Computed values

1. NiIrGe2Si2 in R-3m: HISS density of states within about 0.4 eV of the Fermi level 0.213 states/eV per atom
2. Rh7W in Fm-3m, B_i^{×} center, 32-atom supercell: mBEEF density of states within about 0.4 eV of the Fermi level 0.983 states/eV per atom
3. Sc3PTe in P-1, v_Sc^{×} center (site 3 of 3), 30-atom supercell: r2SCAN density of states within about 0.4 eV of the Fermi level 0.763 states/eV per atom
4. Co2NiGe2 in Pmma, As_Ge center (9-fold site), substituted fraction x = 1/12: HSEsol density of states within about 0.4 eV of the Fermi level 0.377 states/eV per atom
5. Sc2Cu2Zn3 in C2/m, Ga substituting for Zn (12-fold site), 1 in 12: PBEsol density of states within about 0.4 eV of the Fermi level 0.605 states/eV per atom
6. Sr3MgN in R-3m, P substituting for N, 1 in 7: r2SCAN density of states within about 0.4 eV of the Fermi level 0.742 states/eV per atom
7. VMo2WSe8 in Pmm2, W_i^{×} center, 24-atom supercell: LDA density of states within about 0.4 eV of the Fermi level 0.420 states/eV per atom, spin polarisation near the Fermi level 3.65 %, net spin moment of the cell 3.528 μB, largest spin moment on one atom 1.875 μB
8. CaCu2Zn3 in P6/mmm: PBEsol density of states within about 0.4 eV of the Fermi level 0.439 states/eV per atom
9. Ni4PtZr in F-43m, v_Ni^{×} center, 24-atom supercell: r2SCAN density of states within about 0.4 eV of the Fermi level 0.873 states/eV per atom, spin polarisation near the Fermi level -36.47 %, net spin moment of the cell 5.325 μB, largest spin moment on one atom 0.478 μB
10. Heusler AlCo2Ti, Zr_Ti center, substituted fraction x = 1/8: PBEsol density of states within about 0.4 eV of the Fermi level 0.581 states/eV per atom, spin polarisation near the Fermi level 37.28 %, net spin moment of the cell 7.713 μB, largest spin moment on one atom 0.577 μB
11. CuCo8Hf3 in R3m, v_Co^{×} center (site 2 of 4), 36-atom supercell: PBEsol density of states within about 0.4 eV of the Fermi level 1.221 states/eV per atom, spin polarisation near the Fermi level -34.06 %, net spin moment of the cell 15.85 μB, largest spin moment on one atom 0.960 μB
12. Cu2NiCo in P3m1, Pd_Co center, 11.1% Pd substitution: N12 density of states within about 0.4 eV of the Fermi level 0.892 states/eV per atom, spin polarisation near the Fermi level -54.87 %, net spin moment of the cell 16.7 μB, largest spin moment on one atom 1.556 μB
13. GaTi8C4 in I4/m, Zr_Ti center (site 2 of 2), 4.17% Zr substitution: LDA density of states within about 0.4 eV of the Fermi level 0.630 states/eV per atom
14. Ni3CaSi2 in P6/mmm: r2SCAN density of states within about 0.4 eV of the Fermi level 0.531 states/eV per atom
15. Sc3Ir3Ge2Si in P31m: HSE06 density of states within about 0.4 eV of the Fermi level 0.225 states/eV per atom
16. Ni3Sr2(110) slab in Cmce, 4.5-Å-thick slab: r2SCAN+rVV10 density of states within about 0.4 eV of the Fermi level 1.526 states/eV per atom
17. Ge7C in Pmm2, Mn_Ge center (site 1 of 5), substituted fraction x = 1/56: LDA density of states within about 0.4 eV of the Fermi level 0.100 states/eV per atom, spin polarisation near the Fermi level 13.71 %, net spin moment of the cell 3.401 μB, largest spin moment on one atom 3.823 μB
18. W3NbCN3 in P-6m2: LDA density of states within about 0.4 eV of the Fermi level 0.349 states/eV per atom
19. Mo2CeCSi2 in P4/mmm: PBEsol density of states within about 0.4 eV of the Fermi level 1.264 states/eV per atom
20. SnGa2Sc5 in Fmmm, v_Sn^{×} center, 32-atom supercell: EV93 density of states within about 0.4 eV of the Fermi level 1.132 states/eV per atom
21. zinc diselenide in Fm-3m: mBEEF density of states within about 0.4 eV of the Fermi level 0.574 states/eV per atom
22. GaAg3Mg4 in P4/mmm, In_Mg center (8-fold site), substituted fraction x = 1/16: HSE06 (remark: doubtful) density of states within about 0.4 eV of the Fermi level 0.292 states/eV per atom
23. Zn4Mg8Sr in C2/m, v_Mg^{×} center (12-fold site), 26-atom supercell: r2SCAN density of states within about 0.4 eV of the Fermi level 0.382 states/eV per atom
24. Zn2Pd2Ca in P4/mbm, Pt_Pd center, substituted fraction x = 1/12: HSE12s density of states within about 0.4 eV of the Fermi level 0.289 states/eV per atom
25. Mo3Nb2Ta in Pmma, Ta_Nb^{×} center (next to 4 Mo and 4 Nb), 24-atom supercell: optB88-vdW density of states within about 0.4 eV of the Fermi level 0.734 states/eV per atom
26. RhTa(001) slab in Pmma, 4.8-Å-thick slab: HSE06 density of states within about 0.4 eV of the Fermi level 0.856 states/eV per atom
27. Ni4Sc3Ge4 in Immm, v_Sc^{×} center (6-fold site), 33-atom supercell: r2SCAN (remark: doubtful: the average over energy may be far from the value at the Fermi level itself, and can even change the other way) density of states within about 0.4 eV of the Fermi level 0.510 states/eV per atom
28. RhNiF6 in R-3, Mg_Ni center, substituted fraction x = 1/4: PBEsol density of states within about 0.4 eV of the Fermi level 0.668 states/eV per atom, spin polarisation near the Fermi level -45.51 %, net spin moment of the cell 9.961 μB, largest spin moment on one atom 1.748 μB
29. Cu2TaTiGe4 in P4mm, Ta_Cu^{×} center, 32-atom supercell: r2SCAN+D3(BJ)-ATM+SOC density of states within about 0.4 eV of the Fermi level 0.293 states/eV per atom
30. Al2Cu4TiSc in P4/mmm: OFR2 density of states within about 0.4 eV of the Fermi level 0.320 states/eV per atom
31. CuFeHf2 in Fm-3m: PBEsol density of states within about 0.4 eV of the Fermi level 0.742 states/eV per atom, spin polarisation near the Fermi level 8.72 %, largest spin moment on one atom 0.539 μB
32. NaBa3Ru2O9 in P-3m1, neutral Na interstitial, 30-atom cell: PBEsol density of states within about 0.4 eV of the Fermi level 0.561 states/eV per atom